Calculated properties

cubic MnRu2Zr (No. 225); DFT-r2SCAN; mass density: 9.32 g/cm³; atomisation energy per atom: 5.75 eV atom⁻¹; total DOS at the Fermi energy: 0.668 per eV per atom
monoclinic (NH4)2B4O7·H2O (No. 5); DFT-r2SCAN; mass density: 1.54 g/cm³; decomposition energy (negative if stable): 19 meV/atom; atomisation energy per atom: 4.81 eV atom⁻¹